Computed values

When the reaction C2H5O* + H2O → EtOH + OH* at a full inhibitor layer of ethanol (bound by EtOH + OH* → C2H5O* + H2O; 5.9 per nm²) on OH-terminated amorphous HfO₂ (6.7 OH nm⁻²) (1.19 nm² cell) is calculated with HSE06-D3(BJ)//r2SCAN+rVV10 (remark: r2SCAN+rVV10 missed its lab check on layers' densities and losses; one patch of a glass that a learned potential made; the reference surface relaxed to a lower form), the barrier height measured from the adsorbed state is 0.75 eV, the ΔE_TS (vs. separated reactants) is -0.23 eV, the final-state energy with products adsorbed, relative to reactants at infinite separation is -0.38 eV, the ΔE, separated reactants → separated products is 0.21 eV and the desorption energy E_des of the gas-phase product is 0.58 eV.
We ran r2SCAN on a perfect crystal of bcc Mo (pulled normal to (112) at 0 K with the lateral lattice held and no shear, in its smallest cell, which allows no slip, tension positive) and found that its normal traction at 34.5% strain is 44.3 GPa, its normal traction at 35.25% strain is 44.3 GPa, its normal traction at 36% strain is 44.2 GPa, its normal traction at 39% strain is 43.9 GPa and its normal traction at 42% strain is 43.5 GPa.